amorphous In-Ga oxide (In:Ga = 1:2), Ga atom (with a share of the trapped electrons; neighbours O at 1.86, 1.93 and 2.12 Å; nearest metal In at 2.74 Å; 1.73 Å from the defect) at an O vacancy holding one H (charge -1; as H on metal; the missing O was bonded to 1 In and 2 Ga; nearest metals Ga at 1.7 Å, Ga at 1.9 Å, In at 2.2 Å, In at 3.2 Å and Ga at 3.5 Å); r²SCAN ΔSCF (remark: not checked against measurements; a learned potential made the glass; the structure isn't a minimum in HSE06; metals trap two of the electrons, and in HSE06 such forms are almost never as stable as charge +1; without the cell's charged background, about 0.2 eV higher per unit of positive charge); core-level Ga 2p binding-energy shift (relative to its element's mean in the defect-free film): -0.27 eV
unpassivated (110) face of rutile-structured SnO2, ordered monolayer of the phosphonic acid C6H6F9O3P (R-PO(OH)2 → RPO3H* + H*, R = 1H,1H,2H,2H-perfluorohexyl, H* on a surface anion), 3.11 molecules per nm², 2 per cell; rev-vdW-DF2 (remark: this kind of calculation missed its lab check; sensitive to the slab's thickness; a proton has passed between the heads, so the equation gives their average form); monolayer thickness (from the uncoated surface's top atom to the molecules', not counting H): 8.3 Å